Crystal  Symmetry  Case  Theory  Remark  Result
RbPdF6  -  (11-20)-cut slab, ~8 Å thick, indexed on the ordered crystal's axes, outermost F replaced by Br  PBEsol  -  mean nearest-neighbour distance 2.143 angstrom; thickness t measured between outermost atomic centres 8.228 angstrom; substituent–host nearest-neighbor distance in the film 2.386 angstrom
CaAg2GeF8  Cmmm, orthorhombic  -  LDA  doubtful  directional harmonic mean hole mass ⟨1/mh*⟩⁻¹ 5.138 m0